Calculated properties

IrO2 (P42/mnm), plane: (0 0 1), along: 1 0 0 by PBEsol → theoretical shear strength 35.3 GPa, shear strain at peak stress 35 %